Relaxed structures from a DFT study of interstitial Be at the In core of the 30° Shockley partial in InP (F-43m)

They can include metastable forms and reference structures, such as a clean host or a free molecule. Learned potentials proposed many of the starting structures, and made any amorphous part.

The defect in the dipole's cell (BeIn288P288, charge +2), relaxed in r2SCAN:
577
Lattice="22.3452 -20.4671 0.9988 21.172 20.4671 -0.9253 0 0 16.707" pbc="T T T"
P 13.004 9.796 -0.411
In 29.923 10.611 -0.364
In 27.552 7.228 -0.268
P 27.517 9.778 -0.263
In 15.43 10.642 -0.288
P 15.458 13.213 -0.267
P 17.893 6.396 -0.236
P 25.149 6.38 -0.203
In 20.312 7.233 -0.199
P 20.283 9.789 -0.215
In 22.698 10.633 -0.209
P 22.698 13.19 -0.17
In 17.89 14.044 -0.181
In 25.106 14.039 -0.204
P 17.958 16.606 -0.086
P 25.128 16.595 -0.121
In 20.386 17.477 -0.066
In 15.858 0.447 0.029
P 13.522 -0.477 0.135
In 27.979 -2.992 0.233
In 33.584 0.771 0.171
In 13.548 -3.033 0.288
P 32.967 -3.733 0.352
In 11.177 -6.569 0.477
In 32.941 -6.332 0.473
P 11.227 -4.053 0.489
P 8.744 -7.309 0.61
In 6.348 -3.006 0.733
In 35.41 -2.959 0.834
P 6.388 -0.442 0.866
In 4.056 0.472 0.984
P 42.924 -0.427 1.091
In 40.533 0.446 1.159
P 4.4 3.007 1.241
P 35.654 -0.403 1.336
In 6.855 3.835 1.301
P 6.917 6.393 1.415
In 35.929 3.898 1.495
P 35.963 6.438 1.548
P 9.973 -0.637 1.627
In 9.356 7.206 1.611
P 11.891 2.926 1.712
P 33.517 3.07 1.653
In 31.143 7.29 1.707
P 31.136 9.829 1.732
In 11.79 10.673 1.657
In 14.302 3.83 1.838
P 14.242 6.389 1.756
P 28.764 6.39 1.821
In 16.666 7.236 1.841
P 16.65 9.798 1.81
In 26.314 10.63 1.832
P 31.419 -0.386 1.928
P 19.193 2.985 1.945
P 26.437 2.977 1.95
In 28.827 3.839 1.859
P 21.527 6.383 1.895
In 23.937 7.229 1.884
P 23.906 9.784 1.875
In 19.073 10.636 1.871
P 19.091 13.196 1.908
P 26.307 13.185 1.869
In 21.508 14.049 1.926
In 21.607 3.829 1.959
P 21.563 16.609 2.017
In 23.977 17.474 1.992
P 24.174 -0.439 2.109
In 12.242 0.414 2.137
In 19.353 0.435 2.128
In 26.561 0.428 2.08
In 21.912 -16.609 2.237
P 16.952 -0.419 2.179
P 19.484 -17.465 2.276
P 21.994 -14.054 2.327
In 24.416 -13.204 2.334
In 21.991 -6.388 2.334
P 21.926 -3.832 2.258
P 29.25 -3.814 2.349
In 17.103 -2.972 2.293
In 24.335 -2.99 2.266
In 17.199 -13.184 2.389
P 17.197 -10.634 2.42
P 24.442 -10.644 2.365
In 19.606 -9.787 2.369
In 26.864 -9.8 2.411
P 19.58 -7.232 2.352
P 26.862 -7.235 2.379
In 14.752 -6.396 2.442
P 14.71 -3.84 2.403
In 31.667 -2.934 2.384
In 29.284 -6.386 2.452
In 9.962 -3.103 2.471
P 31.723 -10.681 2.555
In 12.377 -9.811 2.562
P 12.358 -7.264 2.605
P 34.158 -7.209 2.591
In 7.539 -6.447 2.704
In 36.595 -6.4 2.817
P 7.561 -3.893 2.768
In 7.82 0.43 2.797
P 36.651 -3.826 2.912
In 39.104 -3.007 3.009
In 33.557 0.695 3.013
P 2.963 -0.433 3.09
In 0.579 0.446 3.144
P 39.349 -0.451 3.243
In 37.006 0.46 3.436
P 8.131 2.931 3.372
P 37.079 3.017 3.582
In 10.59 3.727 3.74
P 10.581 6.313 3.721
In 34.786 7.277 3.66
P 32.364 6.485 3.789
In 12.997 7.215 3.826
P 13.002 9.793 3.764
In 29.926 10.66 3.829
In 32.349 3.965 3.852
P 17.887 6.384 3.941
In 27.554 7.24 3.913
P 27.526 9.793 3.913
In 15.429 10.637 3.891
P 15.454 13.207 3.915
P 15.53 2.978 3.962
P 30.02 2.974 3.961
In 17.957 3.826 4.018
In 25.224 3.834 4.034
P 25.153 6.385 3.973
In 20.306 7.228 3.977
P 20.286 9.787 3.96
In 22.701 10.638 3.966
P 22.715 13.199 4.004
In 17.884 14.04 3.999
In 25.126 14.056 3.97
In 30.145 0.418 4.081
P 22.825 2.977 4.058
P 17.944 16.603 4.098
P 25.188 16.618 4.053
In 20.37 17.467 4.116
P 27.772 -0.452 4.182
P 20.588 -0.429 4.205
In 15.66 0.432 4.228
In 22.98 0.428 4.191
P 23.108 -17.464 4.324
In 25.538 -16.607 4.332
In 20.719 -2.981 4.341
In 18.325 -16.598 4.396
P 25.621 -14.05 4.427
In 20.799 -13.193 4.424
P 23.208 -7.234 4.429
In 18.377 -6.386 4.444
P 18.319 -3.832 4.375
P 25.566 -3.84 4.372
In 27.981 -3 4.412
P 13.222 -0.429 4.362
P 18.386 -14.044 4.469
In 28.048 -13.207 4.494
P 20.811 -10.637 4.457
P 28.086 -10.642 4.511
In 16.002 -9.789 4.521
In 23.227 -9.792 4.451
P 15.975 -7.241 4.513
In 25.626 -6.399 4.455
P 32.984 -3.717 4.543
In 13.475 -2.98 4.469
P 13.603 -10.653 4.617
In 30.514 -9.798 4.622
P 30.53 -7.217 4.561
In 11.115 -6.353 4.666
In 32.948 -6.32 4.652
P 11.058 -3.763 4.683
P 8.735 -7.257 4.792
In 6.437 -3.004 4.9
In 35.448 -2.99 5.021
P 6.73 -0.441 4.99
In 4.286 0.431 5.128
P 42.89 -0.44 5.281
In 40.519 0.447 5.36
P 4.435 2.986 5.402
P 35.856 -0.473 5.549
In 6.878 3.819 5.455
P 6.927 6.383 5.577
In 35.972 3.942 5.714
P 35.98 6.475 5.749
In 33.62 0.681 5.771
In 9.36 7.206 5.779
In 11.79 10.671 5.831
P 11.84 2.891 5.919
P 14.228 6.365 5.936
In 31.145 7.288 5.902
P 31.135 9.829 5.905
P 33.561 3.19 5.979
In 14.273 3.799 6.025
P 28.762 6.395 5.997
In 16.655 7.221 6.017
P 16.646 9.786 5.987
In 19.071 10.629 6.046
In 26.31 10.628 6.008
P 19.196 2.985 6.12
P 26.43 2.976 6.131
In 21.608 3.831 6.139
In 28.815 3.845 6.053
P 21.526 6.384 6.07
In 23.935 7.229 6.06
P 23.903 9.783 6.051
P 19.093 13.191 6.082
P 26.299 13.18 6.051
In 21.511 14.047 6.098
P 31.397 -0.414 6.238
P 21.571 16.607 6.186
In 23.985 17.481 6.151
P 16.967 -0.429 6.274
P 24.18 -0.435 6.296
In 19.359 0.435 6.26
In 26.572 0.428 6.267
In 21.917 -16.603 6.426
P 21.93 -3.828 6.443
In 17.101 -2.98 6.449
In 24.34 -2.987 6.447
P 19.496 -17.465 6.479
P 21.995 -14.048 6.508
In 24.413 -13.194 6.514
P 24.441 -10.636 6.543
P 19.584 -7.224 6.537
In 21.995 -6.383 6.515
P 14.709 -3.85 6.529
P 29.247 -3.822 6.527
In 17.216 -13.164 6.575
P 17.205 -10.617 6.608
In 19.615 -9.777 6.552
In 26.864 -9.798 6.591
P 26.86 -7.235 6.557
In 14.757 -6.403 6.6
In 29.281 -6.391 6.631
In 31.667 -2.957 6.584
In 12.102 0.406 6.558
P 31.724 -10.681 6.729
In 12.376 -9.816 6.697
P 12.36 -7.271 6.692
P 34.159 -7.213 6.768
In 7.532 -6.458 6.906
In 9.927 -3.101 6.913
In 36.597 -6.414 7.007
P 7.529 -3.909 6.993
P 36.656 -3.846 7.113
In 39.103 -3.004 7.2
P 2.998 -0.423 7.186
In 7.678 0.447 7.223
In 0.606 0.444 7.277
P 39.371 -0.452 7.462
In 37.034 0.484 7.61
P 8.085 2.968 7.572
P 9.93 -0.627 7.736
P 37.085 3.03 7.799
In 34.762 7.318 7.849
In 10.558 3.746 7.935
P 10.571 6.326 7.899
P 13.004 9.793 7.938
P 32.351 6.509 7.992
In 12.994 7.216 8.002
In 29.92 10.617 8.021
P 15.556 2.981 8.136
In 32.355 3.984 8.103
P 17.893 6.396 8.118
P 25.145 6.383 8.149
In 27.546 7.235 8.094
P 20.284 9.788 8.137
P 27.514 9.784 8.089
In 15.432 10.631 8.07
In 22.698 10.632 8.143
P 15.465 13.199 8.097
In 25.107 14.038 8.149
P 22.825 2.979 8.239
P 30.01 3.023 8.157
In 17.969 3.843 8.19
In 25.231 3.833 8.224
In 20.312 7.232 8.154
P 22.7 13.189 8.182
In 17.893 14.04 8.175
P 25.13 16.593 8.232
In 30.146 0.485 8.284
P 17.965 16.602 8.275
In 20.393 17.471 8.293
P 20.538 -0.423 8.381
P 27.786 -0.435 8.37
In 15.858 0.447 8.382
In 22.938 0.427 8.359
P 23.132 -17.467 8.495
In 25.56 -16.61 8.493
P 25.576 -3.832 8.55
In 20.702 -2.974 8.517
P 13.521 -0.477 8.488
In 18.329 -16.591 8.595
P 25.628 -14.052 8.594
In 20.805 -13.19 8.607
P 20.817 -10.635 8.636
In 23.231 -9.789 8.631
P 23.214 -7.232 8.608
In 18.364 -6.377 8.623
In 25.631 -6.391 8.634
P 18.297 -3.822 8.553
In 13.547 -3.032 8.643
In 27.99 -2.984 8.588
P 18.393 -14.04 8.653
In 28.058 -13.22 8.662
P 28.087 -10.652 8.686
In 15.987 -9.775 8.701
P 15.957 -7.223 8.695
P 30.522 -7.227 8.741
P 32.965 -3.751 8.727
P 13.575 -10.603 8.799
In 30.512 -9.807 8.8
In 11.177 -6.568 8.835
In 32.942 -6.346 8.834
P 11.226 -4.052 8.844
P 8.743 -7.304 8.972
In 6.349 -3.007 9.087
In 35.401 -2.971 9.176
P 6.392 -0.443 9.221
In 4.061 0.472 9.342
P 42.961 -0.437 9.46
In 40.581 0.442 9.542
P 35.642 -0.401 9.586
P 4.402 3.007 9.594
In 6.857 3.834 9.653
P 6.918 6.392 9.769
In 35.882 3.945 9.897
P 35.963 6.475 9.918
P 9.974 -0.636 9.98
In 9.357 7.203 9.964
In 11.793 10.662 10.01
In 33.512 0.826 10.068
P 11.89 2.926 10.065
P 14.242 6.388 10.109
In 31.163 7.257 10.141
P 31.137 9.806 10.103
In 14.301 3.83 10.191
P 21.525 6.383 10.249
P 28.755 6.414 10.175
In 16.667 7.232 10.197
In 23.935 7.23 10.24
P 16.651 9.793 10.17
P 23.904 9.785 10.229
In 19.075 10.632 10.226
In 26.312 10.632 10.188
P 26.306 13.187 10.223
P 19.187 2.983 10.3
P 26.457 2.993 10.316
P 33.44 3.292 10.313
In 21.599 3.829 10.315
In 28.856 3.868 10.288
P 19.095 13.192 10.264
In 21.511 14.045 10.282
In 23.982 17.47 10.348
P 31.378 -0.412 10.404
In 26.529 0.444 10.419
P 21.569 16.604 10.375
P 16.948 -0.421 10.531
P 24.153 -0.436 10.452
In 12.243 0.414 10.491
In 19.348 0.434 10.479
In 21.944 -16.605 10.601
P 21.927 -3.829 10.611
In 17.101 -2.974 10.647
In 24.336 -2.984 10.619
P 19.531 -17.469 10.653
P 22.006 -14.049 10.685
In 17.2 -13.171 10.749
In 24.424 -13.2 10.69
P 24.446 -10.64 10.721
In 19.608 -9.781 10.725
P 19.581 -7.228 10.707
P 26.861 -7.233 10.734
In 21.992 -6.384 10.688
P 29.247 -3.813 10.707
P 17.199 -10.624 10.776
In 26.866 -9.797 10.766
In 14.75 -6.399 10.799
In 29.28 -6.385 10.81
P 14.708 -3.843 10.758
In 9.963 -3.102 10.826
In 31.668 -2.962 10.766
P 31.724 -10.685 10.909
In 12.369 -9.815 10.928
P 34.162 -7.224 10.946
P 12.356 -7.267 10.961
In 7.537 -6.441 11.065
P 7.56 -3.889 11.124
In 36.592 -6.397 11.169
In 7.823 0.431 11.152
P 36.643 -3.822 11.26
In 39.096 -3.001 11.358
P 2.975 -0.437 11.451
In 0.595 0.444 11.514
P 39.3 -0.441 11.58
In 36.94 0.48 11.683
P 8.132 2.932 11.726
P 37.096 3.022 11.922
In 34.675 7.21 12.019
In 10.591 3.726 12.094
P 32.333 6.205 12.13
P 10.582 6.312 12.075
P 13.004 9.79 12.119
Be 32.3 4.003 12.151
In 12.999 7.213 12.181
In 15.428 10.642 12.246
In 29.929 10.659 12.187
P 15.527 2.977 12.317
P 30.255 3.138 12.289
P 17.887 6.382 12.298
P 25.149 6.388 12.328
In 20.307 7.227 12.333
In 27.55 7.249 12.269
P 20.286 9.786 12.316
P 27.524 9.802 12.269
In 22.701 10.637 12.322
P 15.453 13.214 12.268
In 17.884 14.042 12.349
In 25.127 14.054 12.327
In 30.069 0.598 12.376
P 22.821 2.978 12.412
In 17.954 3.824 12.373
In 25.219 3.835 12.387
P 22.716 13.197 12.361
P 17.943 16.604 12.444
P 25.19 16.616 12.41
P 27.745 -0.403 12.511
In 22.967 0.428 12.539
In 20.369 17.467 12.468
P 20.578 -0.434 12.557
In 15.661 0.431 12.583
P 23.126 -17.467 12.689
In 18.332 -16.595 12.745
In 25.551 -16.607 12.691
P 18.314 -3.842 12.728
P 25.578 -3.821 12.723
In 20.714 -2.986 12.694
P 13.222 -0.43 12.716
P 25.624 -14.051 12.783
P 18.389 -14.042 12.822
In 20.801 -13.19 12.778
In 28.05 -13.209 12.849
P 20.814 -10.633 12.81
In 23.229 -9.786 12.805
P 23.212 -7.227 12.783
In 18.366 -6.397 12.798
In 25.629 -6.383 12.809
In 13.475 -2.981 12.824
In 27.99 -2.953 12.759
P 28.085 -10.645 12.865
In 15.973 -9.818 12.875
P 15.964 -7.262 12.867
P 30.523 -7.227 12.916
P 32.977 -3.758 12.897
P 13.576 -10.703 12.971
In 30.512 -9.805 12.976
In 11.114 -6.355 13.021
In 32.945 -6.349 13.008
P 11.058 -3.764 13.037
P 8.735 -7.258 13.148
In 6.437 -3.001 13.256
In 35.412 -2.957 13.343
P 6.734 -0.439 13.346
In 4.291 0.43 13.488
P 42.864 -0.438 13.63
P 35.651 -0.398 13.724
In 40.484 0.444 13.691
P 4.44 2.986 13.763
In 6.881 3.819 13.813
P 33.375 3.294 13.912
P 6.929 6.383 13.933
In 35.842 3.916 13.987
In 33.434 0.785 14.113
P 35.96 6.453 14.082
In 9.361 7.206 14.133
In 31.175 7.232 14.164
P 31.141 9.787 14.241
In 11.793 10.668 14.188
P 11.84 2.891 14.273
In 28.862 3.857 14.318
P 14.229 6.366 14.292
P 28.765 6.406 14.346
P 16.646 9.789 14.341
P 31.244 -0.456 14.407
In 14.273 3.799 14.38
P 21.526 6.382 14.426
In 16.655 7.224 14.372
In 23.936 7.228 14.415
P 23.902 9.782 14.408
In 19.071 10.631 14.4
In 26.309 10.627 14.365
P 19.092 13.193 14.434
P 26.299 13.179 14.408
P 19.193 2.982 14.475
P 26.462 2.99 14.464
In 21.604 3.829 14.492
In 21.51 14.048 14.452
P 21.569 16.609 14.539
In 23.983 17.482 14.505
P 16.968 -0.432 14.63
P 24.162 -0.434 14.646
In 19.36 0.432 14.618
In 26.544 0.442 14.601
P 19.498 -17.472 14.824
In 21.917 -16.606 14.78
P 21.928 -3.831 14.796
In 17.099 -2.984 14.802
In 24.337 -2.985 14.797
P 21.993 -14.051 14.861
In 17.191 -13.178 14.918
In 24.41 -13.196 14.868
P 24.438 -10.639 14.896
In 19.605 -9.784 14.903
In 26.86 -9.801 14.944
P 19.579 -7.23 14.89
P 26.853 -7.238 14.909
In 21.991 -6.386 14.868
P 14.708 -3.855 14.882
P 29.228 -3.828 14.875
In 31.642 -2.964 14.904
In 12.103 0.406 14.912
P 17.195 -10.629 14.959
In 12.368 -9.827 15.042
P 12.358 -7.28 15.045
In 14.754 -6.41 14.951
In 29.273 -6.395 14.982
P 31.726 -10.682 15.083
P 34.161 -7.217 15.125
In 7.53 -6.454 15.258
In 36.589 -6.386 15.349
P 7.529 -3.907 15.348
In 9.927 -3.1 15.266
P 36.636 -3.808 15.443
In 39.095 -3.009 15.54
P 2.987 -0.421 15.537
In 0.591 0.443 15.624
In 7.681 0.448 15.579
P 39.3 -0.451 15.78
In 36.93 0.43 15.871
P 8.087 2.968 15.929
P 9.931 -0.627 16.09
P 37.018 2.992 16.06
In 32.347 3.98 16.185
In 34.769 7.307 16.182
In 10.559 3.747 16.29
P 10.572 6.328 16.254
P 32.355 6.501 16.309
In 12.994 7.219 16.358
In 30.101 0.462 16.519
P 15.557 2.981 16.49
P 30.013 3.009 16.455
In 17.969 3.843 16.545
P 22.831 2.977 16.587
In 25.237 3.829 16.551
P 20.544 -0.423 16.74
P 27.752 -0.446 16.705
In 22.947 0.425 16.722
In 25.555 -16.61 16.849
P 23.125 -17.47 16.852
In 18.274 -16.612 16.907
P 25.626 -14.053 16.947
P 18.297 -3.823 16.907
P 25.567 -3.84 16.902
In 20.703 -2.975 16.87
P 18.373 -14.058 16.994
In 20.787 -13.203 16.955
In 28.056 -13.221 17.016
P 28.087 -10.652 17.038
P 20.808 -10.645 16.986
In 23.223 -9.797 16.984
P 15.956 -7.227 17.048
P 23.208 -7.239 16.96
In 18.363 -6.379 16.976
In 25.625 -6.398 16.987
P 13.575 -10.613 17.147
In 15.985 -9.78 17.052
P 30.523 -7.224 17.09
In 30.512 -9.805 17.152
